Simulation summary

amorphous SiO2 with 4.1 OH per nm², tris(methylcyclopentadienyl)yttrium adsorbed on a full inhibitor layer of (dimethylamino)trimethylsilane (bound by SiMe3(NMe2) + H* → SiC3H9* + C2H7N; 2.8 per nm²), less one molecule per cell,, 1.45 nm² cell, gas at 10 Pa / transition-state theory on r²SCAN+rVV10 (remark: not checked against measurements; one patch of a glass that a learned potential made; the slab has a lower form; with estimated vibrations) / log10 θeq of the intact molecule at 250 °C, neglecting reactions -6.2
bare Mo(110), MoO2Cl2 adsorbed on a full inhibitor layer of (dimethylamino)dimethyl(octyl)silane (bound by SiMe2(nOct)(NMe2) → SiC12H28N* + ½ H2; 2.6 per nm²), 1.54 nm² cell / optB88-vdW//r²SCAN+rVV10 (remark: not checked against measurements; the adsorbed precursor is ionized, so this holds only at about one per cell) / adsorption energy for molecular (undissociated) adsorption, negative if favorable -1.46 eV
clean (100) surface of TiN, reaction MoO2Cl2 → MoO2Cl* + Cl* at a full inhibitor layer of 1,2-ethanedithiol (bound by ethanedithiol → C2H5S2* + ½ H2; 3.4 per nm²), supercell area of 1.78 nm² / optB88-vdW//r²SCAN+rVV10 (remark: not checked against measurements; from a constrained structure, not a true saddle; the inhibitors move aside, over an unknown barrier; the reference layer relaxed to a lower form) / transition-state energy relative to the separated reactants -1.07 eV / activation energy Ea referenced to the adsorbed state 0.89 eV / increase in TS energy caused by the inhibitor, relative to the uninhibited surface, each at its best site 2.41 eV
bare Cu(111), reaction HfCl4 → HfCl3* + Cl* at a full inhibitor layer of isopropanol (bound by iPrOH → C3H7O* + ½ H2; 3.4 per nm²), 1.48 nm² cell / optB88-vdW//r²SCAN+rVV10 (remark: not checked against measurements; includes a rearrangement of the surface; the inhibitors move aside, over an unknown barrier) / energy change of reaction from isolated reactants to adsorbed products -1.98 eV
clean (110) facet of W, reaction [C4H9S]* + Hf(OiPr)4 → OiPr* + [C4H9S]Hf(OiPr)3 (Hf(OiPr)4 = tetraisopropoxohafnium) at a full inhibitor layer of butanethiol (bound by BuSH → C4H9S* + ½ H2; 6.1 per nm²), surface cell area 1.48 nm², p = 10 Pa / transition-state theory on optB88-vdW//r²SCAN+rVV10 (remark: not checked against measurements; a surface atom is drawn up, over an unknown barrier; an inhibitor lifts off the surface, over an unknown barrier; from a constrained structure, not a true saddle; with estimated vibrations) / log10 of the forward rate constant from the adsorbed state (s⁻¹) at 250 °C -81.4
amorphous HfO₂ with 6.7×10¹⁴ OH/cm², tris(cyclopentadienyl)lanthanum adsorbed on a full inhibitor layer of butanethiol (bound by BuSH + OH* → C4H9S* + H2O; 3.3 per nm²), less one molecule per cell,, surface cell area 1.19 nm², p = 10 Pa / transition-state theory on optB88-vdW//r²SCAN+rVV10 (remark: not checked against measurements; one patch of a glass that a learned potential made; with estimated vibrations) / log10 θeq of the intact molecule at 250 °C, neglecting reactions 0.0
Ru(0001), with a full layer of H in fcc hollows, reaction MoF6 → MoF5* + F*, 1.01 nm² cell, gas at 10 Pa / transition-state theory on optB88-vdW//r²SCAN+rVV10 (remark: r2SCAN+rVV10 missed its lab check on sticking probabilities; a structure isn't fully relaxed; another reaction may be faster; the product can fall back, so it assumes a further step that takes 1 s; the saddle may be that of another motion) / log10 of the net rate per site in s⁻¹ at 150 °C, for this reaction in the absence of competing ones -23.3 / log10 of the net rate per site in s⁻¹ at 250 °C, for this reaction in the absence of competing ones -20.9 / log10 of the net rate per site in s⁻¹ at 350 °C, for this reaction in the absence of competing ones -19.2 / log10 of the net rate per site in s⁻¹ at 450 °C, for this reaction in the absence of competing ones -17.9
amorphous Al2O3 with 7.2 OH per nm², reaction O-H* + MoCl5 → O-MoCl4* + HCl at a full inhibitor layer of 1,2-ethanedithiol (bound by ethanedithiol + OH* → C2H5S2* + H2O; 2.7 per nm²), 1.11 nm² cell, gas at 10 Pa / transition-state theory on optB88-vdW//r²SCAN+rVV10 (remark: not checked against measurements; an unconfirmed saddle; one patch of a glass that a learned potential made; the slab has a lower form; with estimated vibrations) / log10 of the forward rate constant from the adsorbed state (s⁻¹) at 400 °C -1.0